Calculated properties

Formula & Space group & Method & Hf-site bond length averaged over the 7 nearest neighbours [Å] \\
\hline
Hf$_{2}$Nb$_{3}$Te$_{4}$ & Cm & GGA-PBEsol & 2.886 \\
ordered Zr$_{0.375}$Hf$_{0.625}$Si & Pm & r²SCAN & 2.756 \\